DFT results

* the aqueous equilibrium [Sc(C4H5O6)(H2O)6]²⁺ ⇌ [Sc(C4H4O6)(H2O)4]⁺ + 2 H2O + H⁺, ligand, in any protonation state: L-tartrate: ωB97M-V/SMD//B3LYP-D4 with no outer waters and a literature proton hydration energy (remark: this method missed its lab check; the method's mean absolute error on like measurements is 4.1 log units) pKa at 25 °C -6.9, standard Gibbs energy of reaction at 25 °C -39.6 kJ/mol
* hydroxylated m-HfO<sub>2</sub>(001) surface at a bridging OH coverage of 7.6 nm⁻², band of the O-H stretch of hydrogen-bonded OH bonded to two Hf (the highest in wavenumber of 3 such; one mode per cell) at the reacting site before the step O-H* + (O)2HfCl2* → (O)3HfCl* + HCl (earlier: HfCl4 binds at O-H and loses Cl as HCl, then the grafted group loses Cl as HCl to another O-H; one surface proton had also moved), supercell cross-section 1.1 nm²: rev-vdW-DF2 mean length of the stretching bonds 0.999 Å